Computed values

compound & space group & case & method & remark & result \\
\hline
Bi$_{2}$Ge$_{3}$O$_{9}$ & P6$_{3}$/m & biaxially strained by -3.6% in the (11$\bar{2}$0) plane, cell otherwise fixed & r2SCAN+D3(BJ) & - & hole mass (harmonic mean over directions) 1.120 m_e; energy relative to the unstrained cell 21.24 meV/atom; mean in-plane stress, positive in tension -6.698 GPa \\
Ni$_{3}$PdTi$_{2}$HfP$_{4}$ & Pm & - & HSE03 & - & computed band gap 0.0 eV \\
Pd$_{3}$Fe$_{3}$Mn$_{2}$ & R$\bar{3}$m & - & PBEsol & not the ground state & net moment 2.0 μB/atom \\
AgPdK$_{5}$O$_{2}$ & P4/mmm & +2% uniaxial deformation along [001], cell otherwise fixed & M06-2X & doubtful & computed smallest direct gap 3.236 eV \\
CaAuGa6 & P4/mmm & - & MACE-MPA-0 (machine-learned potential) & - & bulk modulus 54 GPa \\
C$_{10}$H$_{4}$As$_{2}$S$_{2}$ & P2$_{1}$/c & - & r2SCAN+D3(BJ) & - & density 2.086 g/cm³; mean distance to the nearest neighbour 1.322 Å; lattice constant a 3.960 Å; lattice constant b 9.585 Å; lattice constant c 14.18 Å; β of the conventional cell 90.80 ° \\
AgCu3 & C2/m & -1.2% biaxial strain in the (001) plane & PET-MAD-S 1.6 (machine-learned potential) & - & energy relative to the unstrained cell 1.600 meV/atom; mean in-plane stress, positive in tension -1.746 GPa \\
Fe$_{2}$Ca$_{6}$O & Fm$\bar{3}$m & - & PET-OMat-S (machine-learned potential) & - & shear modulus (Hill average) 17.64 GPa; Young's modulus (Hill average) 42.47 GPa; elastic constant C11 37.18 GPa; elastic constant C12 17.28 GPa; elastic constant C44 25.87 GPa; Poisson's ratio (Hill average) 0.204 \\